Simulation summary

compound	case	theory	remark	core-electron binding energy shift ΔCEBE of Zn 2p from the Zn mean in the defect-free film [eV]
a-InGaZnO4	Zn atom (neighbours O at 1.97, 2.05, 2.12 and 2.15 Å; H at 1.70 Å; nearest metal Ga at 2.87 Å; 1.7 Å from the defect) at interstitial H (charge -1; as H on metal; nearest metals Zn at 1.7 Å, Ga at 1.9 Å, In at 3.0 Å, In at 3.3 Å and Zn at 3.4 Å)	HSE06 ΔSCF on r²SCAN geometries	not checked against measurements; a learned potential made the glass; usually not the lowest form at this charge; without the cell's charged background, about 0.2 eV higher per unit of positive charge	-0.39